DFT results

Compound  Space group  Functional  Result  lab value
Rb2CuPdCl6  P21  r2SCAN+rVV10  theoretical lowest direct bandgap 0.51 eV  -
Li2MnSnO4  I-4m2  spin-polarised G₀W₀@HSE06 (with PBE+U's spin-orbit coupling added)  energy separation between spin-up and spin-down conduction band minima from one-shot GW on HSE06 with spin-orbit interaction 0.00 eV; G0W0(HSE06) quasiparticle gap including SOC 3.05 eV  -
Al3O3N  Ima2  HSE06  theoretical energy band gap 4.7 eV  -
TlCuTe  P63/mmc  r2SCAN+rVV10  ρ_calc 8.07 g/cm^3; energy relative to competing phases 44 meV atom⁻¹; cohesive energy of the solid 3.17 eV/atom; electronic DOS g(E_F) 0.01 per eV per atom  -
U3Ir4Ge4  Immm  r2SCAN  ΔH_f -0.7 eV/atom  -
monoclinic sodium nickel oxide  -  r2SCAN  ρ_calc 4.83 g/cm^3; energy relative to competing phases -35 meV atom⁻¹; cohesive energy of the solid 4.26 eV/atom  density = 4.72 g/cm³ (monoclinic low-temperature form)
Ca2FeO3Br  P4/nmm  r2SCAN+U+rVV10  ρ_calc 4.07 g/cm^3; energy relative to competing phases -5 meV atom⁻¹  -
NiRhF6  R-3  PBE  V/N 13 Å^3/atom  -
MnCr5O16  P-1  r2SCAN+U  ρ_calc 3.15 g/cm^3; energy relative to competing phases 40 meV atom⁻¹  -
RuVO5  Imma  r2SCAN+U  V/N 14 Å^3/atom  -
Cs2Na3TlO4  Ibam  r2SCAN  theoretical lowest direct bandgap 1.98 eV  -
URuSb  P-62m  r2SCAN  ΔH_f -0.5 eV/atom  -
VMo2C2  Cmc21  r2SCAN  V/N 11 Å^3/atom  -
CaEu2BN3  P4/mmm  r2SCAN  shear modulus μ 45 GPa; Young's modulus of elasticity 114 GPa  -
lithium barium fluoride  Pm-3m  PBE  ρ_calc 5.09 g/cm^3; cohesive energy of the solid 4.88 eV/atom  density = 5.237 g/cm³ (single crystal, 293 K, X-ray density)
LuAuSn  F-43m  HSE06  theoretical lowest direct bandgap 1.35 eV  -